## amorphous oxide of In and Ga in the atomic ratio 2:1, O atom (bonded to 1 In and 2 Ga; 2.37 Å from the defect) at an O vacancy (charge +2; the missing O was bonded to 1 In and 2 Ga; nearest metals Ga at 2.1 Å, Ga at 2.2 Å, In at 2.3 Å, Ga at 3.2 Å and In at 3.5 Å)
r²SCAN results
remark: such values missed their lab check; a learned potential made the glass
¹⁷O NMR quadrupolar coupling parameter C_Q: 6.03 MHz
quadrupolar asymmetry parameter ηQ: 0.54

## silicon-I, Zn_Si–Cr_i, charge -1, spin 5/2, about C3v symmetry, nucleus: Si with 4 Si at 2.36 to 2.41 Å and 1 Cr at 2.77 Å, 2.77 Å from the atom with the most spin, mean of 3 alike
DD-PBE0 on HSE06 geometries results
atomic spin population (Voronoi partitioning): 0.061 electrons

## gas-phase reaction SiF4 + HBr → SiBrF3 + HF
ωB97M-V//ωB97X-D3(BJ) results
Eckart tunneling coefficient of the highest-lying transition state at 100 °C: 1.2
Eckart tunneling coefficient of the highest-lying transition state at 200 °C: 1.1
Eckart tunneling coefficient of the highest-lying transition state at 300 °C: 1.1
Eckart tunneling coefficient of the highest-lying transition state at 400 °C: 1.1

## ordered Ga0.5Al0.5Sb (P-4m2), point defect Rh_Al, chemically ordered alloy
HSE06 results
remark: a lower state may be missing
maximum stable charge state: 1 e

## 2H-molybdenum disulfide, Nb_Mo–O_S, 2H polytype, at the measured lattice, charge -1, Cs symmetry, local vibrational mode: the 3rd highest of 4
r²SCAN results
remark: may lie within the host's longitudinal optical band
kinetic energy distribution (KED) fraction for the O atom in the defect: 0.87
fractional contribution to the mode kinetic energy from a Nb neighbour 2.08 Å away from the O of the defect: 0.04
greater of the fractional contributions to the mode kinetic energy from the 2 Mo neighbours 2.06 Å away from the O of the defect: 0.03
fraction of the mode's kinetic energy on a Mo atom 2.06 Å from the defect's O atom (smaller fraction of 2 such atoms): 0.03
inclination to the c axis of the motion of the oxygen atom in the defect: 89 deg

## amorphous indium hafnium oxide (In:Hf = 5:1 in atomic ratio) with interstitial hydrogen, 155-atom supercell, sample 1
HISS + transition-state theory with r2SCAN prefactors results
remark: a learned potential made the glass; the activation energy is too high, to judge by measurements on In-Ga-Zn oxides
activation energy Ea for diffusion of the defect with charge +1 between 100 and 400 °C: 1.40 eV
lg(D0 / cm² s⁻¹), charge state +1, Arrhenius fit over 100–400 °C: -1.0

## orthorhombic (Pca2_1) HfO2(001) ferroelectric capacitor with Ta-terminated TaN(111) electrodes at zero bias, tFE = 8 cation layers, B1-TaN strained to the FE lattice, abrupt monodomain model, P vs. cubic fluorite
RPBE on r2SCAN+rVV10 geometries results
remark: not checked against measurements; an electrode reconstructed
out-of-plane electric field Ez inside the film (negative if antiparallel to P): 4.6 MV/cm

## SiHCl3 adsorbed on the Mo-precovered (19.4 nm⁻²), Si-terminated (112) surface of tetragonal MoSi2, simulation cell of 1.24 nm² in the surface plane
r2SCAN+rVV10//rev-vdW-DF2 results
remark: the same calculation in rev-vdW-DF2 missed its lab check on clean surfaces; an adsorbed state may be short-lived; it may split as it lands
adsorbate binding energy (negative = attractive): -1.28 eV

## gas-phase reaction W(OH)3Cl3 + H2O → W(OH)4Cl2 + HCl
transition-state theory with Eckart tunneling on ωB97M-V//ωB97X-D3(BJ) results
remark: this method missed its lab check on rates; a lower saddle may exist
log10(k∞/k_coll) at 100 °C: -12.5
log10(k∞/k_coll) at 200 °C: -11.0
log10(k∞/k_coll) at 300 °C: -10.0
log10(k∞/k_coll) at 400 °C: -9.3

## amorphous oxide of In and Ga in the atomic ratio 3:1, In atom (bonded to 5 O at 2.02 to 2.27 Å), undefected host, quenched structure no. 5
r2SCAN with semicore states results
remark: such values missed their lab check, which had only other elements; a learned potential made the glass
C_Q (e²qQ/h) of ¹¹⁵In: -159 MHz

## missing oxygen atom in amorphous In-Ga-Zn oxide with In, Ga and Zn in the atomic ratio 2:3:1, average over sites
DD-PBE0 results
remark: a learned potential made the glass; not checked against measurements; some of its traps are shallow in r2SCAN, and may ionise in a larger cell
trap depth Ec − Et (2+/0): 0.33 eV

## Ti-O bond scission in Ti(OSiH3)2(OH)-OSiH3 (Ti silicate cluster model) by H2O2 in water without O-O bond cleavage, 3 additional explicit water molecules, 1 M etchant, pathway in which the metal first binds the incoming group
ωB97M-V/SMD//B3LYP-D4 results
remark: this method missed its lab check; includes the metal's uptake of water; the metal may hold too few waters; forms with a further bridge, which can be much lower, were left out
relative electronic energy of the third intermediate, uncleaved bond and a newly bound group other than H2O on the metal, referenced to the infinitely separated reactants: -52.4 kJ/mol
ΔEel(TS4, H transfer) vs. separated reactants: -56.5 kJ/mol
electronic energy of the fourth intermediate relative to the separated reactants (with the bond whole and a new group other than water on the metal): -78.3 kJ/mol
electronic energy of the fifth intermediate relative to the separated reactants (with the bond whole and a new group other than water on the metal): -77.5 kJ/mol
electronic energy change from the separated reactants to the fifth transition state (titanium–oxygen bond cleavage): -71.1 kJ/mol
electronic energy of the post-reaction complex with respect to the separated reactants: -81.4 kJ/mol

## P_Si at the (103)[010] symmetric tilt grain boundary in C11b WSi2, one segregated atom for every 1.00 nm² of boundary
PBEsol results
remark: not checked against measurements
ΔE_seg for the lowest-energy segregation site, bulk WSi2 substitutional reference (negative = attractive): -0.13 eV

## CoSi2 (cobalt disilicide) (Fm-3m), point defect Pd_Co
PBEsol on r2SCAN geometries results
remark: not checked against measurements
dissolution energy of Pd with elemental bulk Pd and Co as reference states: 0.70 eV

## vacant O site near the interface of amorphous Al2O3 on bixbyite-phase In2O3(001), 4.8 Å into the bixbyite In2O3 from interface 2, at a site bonded to 4 In, Fermi level at the VBM of bixbyite In2O3, against O2 molecules
HISS results
remark: one site in one model; not converged with the cell's size; not checked against measurements
E_form(q = +2): -1.78 eV
E_form(q = +1): 1.27 eV

## WSi2(001)/Pca2_1-HfO2(001)/WSi2(001) junction in short circuit with Si termination of both electrodes, 8 cation planes thick, tetragonal WSi2 strained to fit the film, abrupt single-domain model, polarization counted from cubic fluorite, polarized from bottom to top, with one O moved from the film's outermost layer into the electrode at the bottom interface, one per 52 Å², neutral cell
RPBE on r2SCAN+rVV10 geometries results
remark: the same calculation in r2SCAN+rVV10 missed its lab check
energy to transfer that O atom into the electrode: 3.74 eV